Simulation summary

We ran r²SCAN on GaCoNb₄ (P4/mcc) and found that its Ga 4p orbital occupancy per atom is 2.4 and its band center ε_4p − EF of occupied Ga states is -2.84 eV.